crystal	space group	theory	heat of formation [eV/atom]
spinel cadmium indate	Fd3̄m	r²SCAN	-1.70
thortveitite-type scandium disilicate	-	r2SCAN+U	-3.54